Simulation summary

B6 Ta1 Ti2 (P-31m), neutral Ta on the Ti site (TaTi), 54-site supercell, all Δμ = 0 relative to the elemental phases by PET-OMat-S (machine-learned potential) -> formation enthalpy 1.12 eV
Pd1 Ru3 Ti8 (P4/mmm), neutral missing Ru atom (VRu) (site 2 of 2), 48-site supercell, all Δμ = 0 relative to the elemental phases by r²SCAN -> formation enthalpy 2.88 eV
GeBi4S7 (Cm), neutral Bi vacancy (site 4 of 4), 36-atom cell, from the pure elements by HSE06 (remark: doubtful: it includes the strain energy of another functional's geometry) -> formation enthalpy 1.16 eV
Al2 Pt5 Zn1 (Cmmm), neutral Al on the Zn site (AlZn), 32-site supercell, all Δμ = 0 relative to the elemental phases by HSE06 (remark: doubtful: it includes the strain energy of another functional's geometry) -> formation enthalpy -1.24 eV
Pt1 S2 Se4 Sn2 (P3m1), neutral missing Se atom (VSe) (site 3 of 4), 63-site supercell, all Δμ = 0 relative to the elemental phases by HSE06 (remark: doubtful: it includes the strain energy of another functional's geometry) -> formation enthalpy 2.36 eV
Al3 In3 P2 Sb4 (P1), neutral Al on the In site (AlIn) (next to 4 Sb), 24-site supercell, all Δμ = 0 relative to the elemental phases by r²SCAN -> formation enthalpy -0.36 eV
C6 Nb1 Ta5 (P-3m1), neutral Ta on the Nb site (TaNb), 48-site supercell, all Δμ = 0 relative to the elemental phases by GGA-PBEsol -> formation enthalpy -0.10 eV
In8Te3Se3S2 (Pm), neutral S-on-Se antisite (site 3 of 3), 32-atom cell, from the pure elements by LDA (remark: doubtful: it includes the strain energy of another functional's geometry) -> formation enthalpy -0.22 eV
Cd5 Hg2 S6 Se1 (Imm2), neutral Cd on the Hg site (CdHg) (next to 4 S), 28-site supercell, all Δμ = 0 relative to the elemental phases by r2SCAN+D3(BJ)-ATM (remark: doubtful: it includes the strain energy of another functional's geometry) -> formation enthalpy -1.16 eV
Cl1 Lu1 O4 W1 (P-1), neutral missing W atom (VW), 28-site supercell, all Δμ = 0 relative to the elemental phases by r²SCAN (remark: doubtful: it includes the strain energy of another functional's geometry) -> formation enthalpy 13.29 eV
Al1 Nb3 V8 (P3m1), neutral Al on the Nb site (Al_Nb) (next to 4 Nb and 12 V), 36-site supercell, all Δμ = 0 relative to the elemental phases by r²SCAN -> formation enthalpy 0.27 eV
Al1 As6 Ga2 In3 (Pm), neutral native Ga interstitial (Ga_i), 24-site supercell, all Δμ = 0 relative to the elemental phases by r2SCAN+D4 (remark: doubtful) -> formation enthalpy 2.68 eV
Ba1 Hf4 S8 (R-3m), neutral missing Hf atom (VHf) (site 2 of 2), 26-site supercell, all Δμ = 0 relative to the elemental phases by GGA-PBEsol -> formation enthalpy 5.86 eV
C1 Nb1 Sn1 Ti1 (P-6m2), neutral missing Sn atom (VSn) (next to 6 Nb and 6 Sn), 32-site supercell, all Δμ = 0 relative to the elemental phases by PET-OMat-S (machine-learned potential) -> formation enthalpy 1.67 eV
C2 N3 Ta4 W1 (P3m1), neutral native C interstitial (C_i), 40-site supercell, all Δμ = 0 relative to the elemental phases by BEEF-vdW (remark: doubtful: it includes the strain energy of another functional's geometry) -> formation enthalpy 5.33 eV
Hf1 Ir6 Si4 (P-6m2), neutral missing Si atom (VSi) (6-fold site), 33-site supercell, all Δμ = 0 relative to the elemental phases by optPBE-vdW (remark: doubtful: it includes the strain energy of another functional's geometry) -> formation enthalpy 2.35 eV
As1 Cu1 In2 Te2 (I-4m2), neutral Cu on the In site (CuIn), 30-site supercell, all Δμ = 0 relative to the elemental phases by HSE06 (remark: doubtful: it includes the strain energy of another functional's geometry) -> formation enthalpy 1.83 eV
Mo4 Ta1 W2 (I4mm), neutral W on the Ta site (WTa), 35-site supercell, all Δμ = 0 relative to the elemental phases by r²SCAN -> formation enthalpy 0.47 eV
Zr3SSe4Te (P3m1), neutral Se-on-Te antisite, 36-atom cell, from the pure elements by rev-vdW-DF2 (remark: doubtful: it includes the strain energy of another functional's geometry) -> formation enthalpy -0.50 eV
Ca3 Li4 N6 Si2 (C2/m), neutral missing N atom (VN) (4-fold site), 30-site supercell, all Δμ = 0 relative to the elemental phases by GGA-PBEsol -> formation enthalpy 4.43 eV
Ga1 Mg14 Sn1 (Amm2), neutral missing Mg atom (VMg) (site 5 of 7), 32-site supercell, all Δμ = 0 relative to the elemental phases by PET-OMat-S (machine-learned potential) -> formation enthalpy 0.79 eV
ZrTi2Sn2S10 (P3m1), neutral O interstitial, 45-atom cell, from the pure elements by r2SCAN+rVV10 -> formation enthalpy -1.01 eV
Ga2AlN2As (Pm), neutral As-on-Ga antisite (site 1 of 4), 24-atom cell, from the pure elements by HSE06 (remark: doubtful: it includes the strain energy of another functional's geometry) -> formation enthalpy 2.79 eV
Ca3LaPt8 (P1), neutral Pt vacancy (site 4 of 4), 36-atom cell, from the pure elements by r²SCAN -> formation enthalpy 2.35 eV
Al1 Ga3 Mg2 O8 (C2/m), neutral missing Ga atom (VGa) (6-fold site), 28-site supercell, all Δμ = 0 relative to the elemental phases by revTPSS (remark: doubtful: it includes the strain energy of another functional's geometry) -> formation enthalpy 8.93 eV
ScTiIrCo (F-43m), neutral Ir vacancy, 32-atom cell, from the pure elements by GGA-PBEsol -> formation enthalpy 2.24 eV
Ge1 La2 O9 Zr2 (C2/m), neutral Ge on the Zr site (GeZr) (site 1 of 2), 28-site supercell, all Δμ = 0 relative to the elemental phases by r²SCAN -> formation enthalpy 5.36 eV
Ba1 La2 Mn2 O7 (I4/mmm), neutral Ba on the La site (BaLa), 24-site supercell, all Δμ = 0 relative to the elemental phases by r²SCAN -> formation enthalpy 2.25 eV
Ge2 Si3 (Imma), neutral missing Ge atom (VGe) (next to 2 Ge and 2 Si), 50-atom supercell, Ge-rich conditions by GGA-PBEsol -> formation enthalpy 2.95 eV
Ag1 Cu2 Se4 Sn1 (I-42m), neutral missing Sn atom (VSn), 32-site supercell, all Δμ = 0 relative to the elemental phases by HSE06 (remark: doubtful: it includes the strain energy of another functional's geometry) -> formation enthalpy 4.59 eV
Co1 Hf2 Ni2 Si4 (P3m1), neutral missing Hf atom (VHf) (next to 3 Co), 36-site supercell, all Δμ = 0 relative to the elemental phases by GGA-PBEsol -> formation enthalpy 3.08 eV
Ca2 Ge1 S4 (P21), neutral missing S atom (VS) (site 1 of 4), 28-site supercell, all Δμ = 0 relative to the elemental phases by HSE06 -> formation enthalpy 1.98 eV